Computed values

Within LAK on r²SCAN geometries, a Zn atom (bonded to 4 O; 3.93 Å from the defect) at interstitial H (charge -1; as a hydroxyl; nearest metals Zn at 2.5 Å, Zn at 2.5 Å, Zn at 2.6 Å, Zn at 2.6 Å and Zn at 2.9 Å) in amorphous Ga-Zn oxide (Ga:Zn = 1:5) (remark: such values missed their lab check; a learned potential made the glass; it may ionize in a larger cell; metals trap two of the electrons, and in HSE06 such forms are almost never as stable as charge +1; includes a lasting rearrangement of the glass) is found to have a ⁶⁷Zn quadrupole coupling C_Q (eQV_zz/h) of -14.8 MHz.
Within DFT-r2SCAN, a Zn atom (bonded to 4 O; 3.90 Å from the defect) at an O vacancy holding one H (charge +1; as H on metal; the missing O was bonded to 2 Ga and 1 Zn; nearest metals Ga at 1.5 Å, Ga at 2.1 Å, Zn at 2.3 Å, Ga at 3.3 Å and Ga at 3.4 Å) in amorphous Ga-Zn oxide (Ga:Zn = 1:1) (remark: such values missed their lab check; a learned potential made the glass) is found to have a ⁶⁷Zn quadrupole coupling C_Q (eQV_zz/h) of -22.2 MHz and a η (EFG) of 0.85.
A Zn atom (bonded to 4 O at 1.95 to 2.09 Å) in amorphous gallium-zinc oxide (2:1 Ga:Zn) (no defects, quench #5) was studied in r²SCAN with semicore states (remark: such values missed their lab check; a learned potential made the glass), where its ⁶⁷Zn quadrupole coupling C_Q (eQV_zz/h) equals 22.5 MHz.
A Zn atom (bonded to 5 O; 3.36 Å from the defect) at interstitial H (charge +1; as a hydroxyl; nearest metals Ga at 2.4 Å, Zn at 2.5 Å, In at 2.6 Å, In at 2.8 Å and Zn at 3.4 Å) in amorphous In-Ga-Zn oxide (In:Ga:Zn = 1:4:1) was studied in LAK on r²SCAN geometries (remark: such values missed their lab check; a learned potential made the glass), where its ⁶⁷Zn quadrupole coupling C_Q (eQV_zz/h) equals 26.8 MHz.